DFT results

Calculations on an N atom (bonded to 3 H, and to Al of the surface) of intact adsorbed NH3 on pristine NiAl (110) facet (coverage = 1.08/nm2) with r2SCAN on r2SCAN+rVV10 geometries yield a N Bader charge (ground state) of -1.39 e, a QTAIM charge of N in the presence of the core hole, including the hole's charge of -1.47 e and an extra electrons in the adsorbate's Bader volumes with the core hole relative to the ground state (overestimate of charge transfer) of 0.42.
With DFT (r2SCAN), we obtain for Lu,Ta-codoped polar orthorhombic Hf0.5Zr0.5O2 (Pca2₁) with 6.25% Lu and 6.25% Ta on the cation sites (no applied stress, one quasirandom Hf14Zr14Lu2Ta2O64 supercell, single-domain homogeneous reversal by way of the T phase (P4_2/nmc)) (remark: not checked against measurements) a ferroelectric switching barrier of 57.0 meV per formula unit, an end-point energy difference of the switching path (final minus initial) at fixed dopant arrangement of -3.2 meV per formula unit and a c-axis spontaneous polarization, half the polarization change on switching of 51.7 μC cm⁻².
With ωB97M-V//ωB97X-D3(BJ), we obtain for the Cl⁻ + LuO⁺ ion-pair channel of gas-phase LuOCl under electron impact (remark: not checked against measurements) a thermochemical threshold at 0 K of 7.71 eV.
With LAK on r2SCAN geometries, we obtain for an In atom (neighbours O at 2.10, 2.12, 2.16, 2.26 and 2.31 Å; nearest metal Ga at 3.10 Å; 2.56 Å from the defect) at interstitial H (charge +1; as a hydroxyl; nearest metals Ga at 2.4 Å, In at 2.6 Å, In at 2.7 Å, In at 2.8 Å and In at 3.1 Å) in amorphous In-Ga-Zn oxide (In:Ga:Zn = 2:1:3) (remark: such values missed their lab check, which had only other elements; a learned potential made the glass) a ¹¹⁵In nuclear quadrupole coupling constant (C_Q) of 288 MHz and an electric field gradient asymmetry parameter of 0.72.
Calculations on rhenium substituting for silicon in α-quartz silicon dioxide (M_tot = 2 μ_B at q = +1, M_tot = 1 μ_B at q = 0) with HISS (remark: such barriers missed their lab check, and real ones can be far lower) yield a non-radiative electron-capture barrier by Marcus theory, starting from charge state +1 of 1.59 eV and a Marcus barrier for hole capture in charge state 0 of 1.48 eV.
Calculations on an O atom (bonded to 4 Zn; 2.74 Å from the defect) at interstitial H (charge +1; as a hydroxyl; nearest metals Zn at 2.4 Å, Zn at 2.4 Å, Zn at 2.6 Å, Zn at 2.8 Å and Zn at 2.8 Å) in amorphous Ga-Zn-O with Ga:Zn = 1:5 with DFT (r2SCAN) (remark: such values missed their lab check; a learned potential made the glass; includes a lasting rearrangement of the glass) yield a ¹⁷O quadrupole coupling C_Q (eQV_zz/h) of 2.42 MHz and an electric field gradient asymmetry parameter of 0.85.
With LC-ωPBE-D3(BJ)/SMD//B3LYP-D4, we obtain for the aqueous cleavage of the Si-O bond of Si(CH2Cl)(OH)2-OSiH3 (a cluster model of a low-k film or a silane's monolayer) by HF with H3O⁺ (associative route in 1 M pre-associated etchant with 3 extra explicit solvent waters, an alternative to the lowest-lying route located) (remark: this method missed its lab check; the vibrations don't confirm a saddle) a Gibbs energy of activation at 25 °C taken as the largest increase from the reactants or any preceding minimum of 74.2 kJ/mol.
With PBEsol on r2SCAN+rVV10 geometries, we obtain for an unsupported (001) nanosheet comprising 6 cationic layers of t-ZrO2 (P42/nmc) (indexed with a = 3.6 Å, b = 3.6 Å, c = 5.2 Å, coverage of 2 NH3 per 26 Å² on each surface) (remark: not checked against measurements; it may have no barrier to the lower form; sensitive to the arrangement of H; only metastable) a magnitude of the vacuum-level step across the film of 0.00 eV.
With r2SCAN on PBEsol geometries, we obtain for boron atoms inserted at random interstitial positions in tantalum metal (Ta) (Im-3m) (6.0 for every 100 atomic sites of the perfect crystal) a DOS at EF of 1.0 states/(eV atom).
With DFT-LDA, we obtain for antipolar o-ZrO2 (Pbca) with 6.25% Gd cation substitution compensated by 1.56% vacancies on the O sublattice (zero external stress, random alloy modelled by one Zr30Gd2O63 SQS) (remark: not checked against measurements; 4f levels left out) a computed VBM–CBM gap (counting any defect levels) of 3.39 eV.
Calculations on the gas-phase protolysis Rh(acac)(cod) + HCl → Rh(cod)Cl + Hacac (Hacac: acetylacetone (enol), acac: acetylacetonate, cod: 1,5-cyclooctadiene) with ωB97M-V//ωB97X-D3(BJ) yield an Eckart κ(T) for the highest transition state at T = 100 °C of 1, an Eckart κ(T) for the highest transition state at T = 200 °C of 1, an Eckart κ(T) for the highest transition state at T = 300 °C of 1 and an Eckart κ(T) for the highest transition state at T = 400 °C of 1.
With DFT (r2SCAN), we obtain for hydrogen interstitial in melt-quenched amorphous InGaZnO4 (3 K/ps) (remark: a learned potential made the glass; not checked against measurements; the RPA puts such levels lower in energy; some of its traps are shallow in r2SCAN, and may ionise in a larger cell) a spread (1σ) of the +1/-1 defect transition level over sites of 0.17 eV and a spread (1σ) of the +1/-1 defect transition level over sites, once any downhill hop has occurred in each charge state of 0.17 eV.
Calculations on a free-standing (001) film of 6 cation layers cut from polar orthorhombic (Pca21) Hf0.5Zr0.5O2 (polar axis c, Hf and Zr in alternate planes, in-plane lattice relaxed, with areas as cut, bare, faces named by its polarization as cut) with r2SCAN+rVV10 (remark: not checked against measurements; the film left that phase as it relaxed, and what it became depends on the search) yield a mean QTAIM charge of the cations in cation plane 1 from the surface at the positive end of the polarization of 2.61 e, a mean QTAIM charge of the cations in cation plane 2 from the surface at the positive end of the polarization of 2.64 e, a mean QTAIM charge of the cations in cation plane 3 from the surface at the positive end of the polarization of 2.65 e, a mean QTAIM charge of the cations in cation plane 4 from the surface at the positive end of the polarization of 2.65 e, a mean QTAIM charge of the cations in cation plane 5 from the surface at the positive end of the polarization of 2.64 e and a mean QTAIM charge of the cations in cation plane 6 from the surface at the positive end of the polarization of 2.61 e.
With CCSD(T)//ωB97X-D3(BJ), we obtain for the gas-phase dissociative electron attachment e⁻ + TeH(OEt) → TeH⁻ + OEt (remark: not checked against measurements; a structure keeps a stray imaginary mode) a thermochemical threshold at 0 K of 0.09 eV.
With DFT (r2SCAN), we obtain for O-deficient, Sc-doped monoclinic ZrO2 (P21/c), 18.8% of cation sites holding Sc and 4.69% of O sites empty for charge neutrality (zero external stress, random alloy modelled by one Zr26Sc6O61 SQS) (remark: not checked against measurements; a more distorted form of the stress-free polar phase is lower) an E − E_Pca2_1 of -67.7 meV per formula unit.
With scalar-relativistic r2SCAN, we obtain for the Ne–Cr pair (neutral atoms, isolated) (lowest-energy electronic solution found, vs. two non-interacting atoms) (remark: not checked against measurements) a two-body interaction energy at 1.5 Å separation of 5.291 eV, a two-body interaction energy at 1.6 Å separation of 3.605 eV, a two-body interaction energy at 1.8 Å separation of 1.600 eV, a two-body interaction energy at 2 Å separation of 0.766 eV, a two-body interaction energy at 2.2 Å separation of 0.394 eV and a two-body interaction energy at 2.4 Å separation of 0.212 eV.